First-principles data

| Crystal | Space group | System | Functional | Remark | Result |
|---|---|---|---|---|---|
| Ag₄P₂S₇ (110) | No. 15 | S termination above Ag and 2 S | r2SCAN meta-GGA | - | outward shift δz of outer S atoms with respect to mid-slab 0.07 Å |
| Ba3Te4O11 | P-1 | (001) surface, ending in Te over BaO3 | r2SCAN meta-GGA | - | outward shift δz of outer Te atoms with respect to mid-slab 0.12 Å |
| Th5Bi3 | P63/mcm | (10-10) surface, ending in Bi over Th | r2SCAN+rVV10 | - | outward shift δz of outer Bi atoms with respect to mid-slab 0.12 Å |
| Sr₁₃Si₁₄O (010) | No. 12 | Sr₁₃Si₁₄O termination above Sr₁₃Si₁₄O | r2SCAN meta-GGA | - | outward shift δz of outer O atoms with respect to mid-slab 0.03 Å |
| inverse perovskite InSc₃N (111) | - | half a plane of N termination above Sc₃In | r2SCAN meta-GGA | - | outward shift δz of outer N atoms with respect to mid-slab -0.41 Å |
| Ca₃GeO (121) | No. 62 | 4 Ca termination above Ca | r2SCAN meta-GGA | The ionisation energy lies outside the usual range, so it may be wrong | outward shift δz of outer Ca atoms with respect to mid-slab -0.31 Å |
| stoiberite (V₂Cu₅O₁₀) | - | (101̄) face, O termination above O, O, Cu, CuO and O | r2SCAN meta-GGA | - | outward shift δz of outer O atoms with respect to mid-slab -0.04 Å |
| Pd₂BaSi₂ (001) | No. 63 | half a plane of Ba termination above Si | r2SCAN meta-GGA | - | outward shift δz of outer Ba atoms with respect to mid-slab -0.38 Å |
| CuDySi (101̄0) | No. 194 | half a plane of Dy termination above CuSi | r2SCAN meta-GGA | - | outward shift δz of outer Dy atoms with respect to mid-slab -0.13 Å |
| GdKS₂ (0001) | No. 166 | half a plane of K termination above S | r2SCAN+rVV10 | - | outward shift δz of outer K atoms with respect to mid-slab -0.30 Å |
| TiAl3-type Ga₃Nb (101) | - | half a plane of Ga termination above Ga and Nb | r2SCAN meta-GGA | - | outward shift δz of outer Ga atoms with respect to mid-slab -0.18 Å |
| Fe₂LaP₂ (101) | No. 139 | P termination above Fe | r2SCAN meta-GGA | - | outward shift δz of outer P atoms with respect to mid-slab -0.01 Å |
| layered perovskite MoSr₂O₄ (101) | No. 139 | half a plane of O termination above Sr | r2SCAN meta-GGA | - | outward shift δz of outer O atoms with respect to mid-slab -0.25 Å |
| Mg₂SiO₄ (110) | No. 227 | half a plane of MgO₂ termination above MgSiO₂ | r2SCAN meta-GGA | - | outward shift δz of outer Mg atoms with respect to mid-slab 0.06 Å |
| GaIrRuZr (110) | No. 216 | GaIrRuZr termination above GaIrRuZr | r2SCAN meta-GGA | - | outward shift δz of outer Zr atoms with respect to mid-slab 0.08 Å; outward shift δz of outer Ru atoms with respect to mid-slab -0.12 Å; outward shift δz of outer Ir atoms with respect to mid-slab -0.14 Å; outward shift δz of outer Ga atoms with respect to mid-slab 0.11 Å |
| Sr3Ni4Ge4 | Immm | (010) surface, ending in Sr3Ni4Ge4 over Sr3Ni4Ge4 | r2SCAN meta-GGA | - | outward shift δz of outer Sr atoms with respect to mid-slab -0.05 Å |
| Ti₂In₃FeO₁₀ (100) | No. 4 | O termination above O and 2 O | r2SCAN+U | - | outward shift δz of outer O atoms with respect to mid-slab 0.20 Å |
| SrBi3 | Pm-3m | (111) surface, ending in SrBi3 over SrBi3 | r2SCAN+rVV10 | - | outward shift δz of outer Sr atoms with respect to mid-slab -0.04 Å; outward shift δz of outer Bi atoms with respect to mid-slab -0.04 Å |
| simple cubic BiBaO₃ (100) | - | half a plane of BiO₂ termination above BaO | r2SCAN meta-GGA | - | outward shift δz of outer Bi atoms with respect to mid-slab -0.12 Å; outward shift δz of outer O atoms with respect to mid-slab -0.56 Å |
| Al₇U₄Si₅ (112) | No. 139 | Al7U4Si5 termination above Al7U4Si5 | r2SCAN meta-GGA | - | outward shift δz of outer U atoms with respect to mid-slab -0.04 Å; outward shift δz of outer Si atoms with respect to mid-slab -0.21 Å |
| Cd₃SiO₅ (100) | No. 129 | half a plane of Cd termination above O | r2SCAN meta-GGA | - | outward shift δz of outer Cd atoms with respect to mid-slab -0.53 Å |
| Sr5As3H | P63/mcm | (10-10) surface, ending in As over Sr | r2SCAN+rVV10 | - | outward shift δz of outer As atoms with respect to mid-slab -0.07 Å |
| IrLaSi (100) | No. 198 | Si termination above La | r2SCAN meta-GGA | - | outward shift δz of outer Si atoms with respect to mid-slab -0.17 Å |
| InNb₆Sb (110) | No. 200 | half a plane of InSb termination above 2 Nb | r2SCAN meta-GGA | - | outward shift δz of outer Sb atoms with respect to mid-slab -0.10 Å; outward shift δz of outer In atoms with respect to mid-slab 0.04 Å |
| SnZnCa (112̄4) | No. 194 | SnZnCa termination above SnZnCa | r2SCAN meta-GGA | - | outward shift δz of outer Zn atoms with respect to mid-slab -0.24 Å; outward shift δz of outer Sn atoms with respect to mid-slab 0.31 Å; outward shift δz of outer Ca atoms with respect to mid-slab -0.11 Å |
| RhSr₂O₃ (001) | No. 71 | O termination above Sr | r2SCAN meta-GGA | - | outward shift δz of outer O atoms with respect to mid-slab 0.00 Å |
| BaMo₂O₁₆P₄ (010) | No. 14 | half a plane of O termination above half a plane of O, MoP, O, O, O, O, P, O, O, Ba, O, O, P, O, O, O, O, MoP, 2 O, 2 O and MoP | r2SCAN+U | - | outward shift δz of outer O atoms with respect to mid-slab 0.34 Å |
| FeNi3 | P63/mmc | (10-10) surface, ending in FeNi over 2 Ni | r2SCAN meta-GGA | - | outward shift δz of outer Ni atoms with respect to mid-slab -0.10 Å; outward shift δz of outer Fe atoms with respect to mid-slab -0.12 Å |
| CoYGe (001) | No. 62 | Y termination above Ge | r2SCAN meta-GGA | - | outward shift δz of outer Y atoms with respect to mid-slab -0.10 Å |
| TaHfC₂ (100) | No. 123 | half a plane of HfC termination above TaC | r2SCAN meta-GGA | - | outward shift δz of outer Hf atoms with respect to mid-slab -0.16 Å; outward shift δz of outer C atoms with respect to mid-slab -0.20 Å |
| WBa₄N₄Cl₂ (001) | No. 11 | Ba termination above Cl | r2SCAN+rVV10 | - | outward shift δz of outer Ba atoms with respect to mid-slab -0.07 Å |
| TiFe4Sn | F-43m | (100) surface, ending in half a plane of Sn over 2 Fe | r2SCAN meta-GGA | - | outward shift δz of outer Sn atoms with respect to mid-slab -0.07 Å |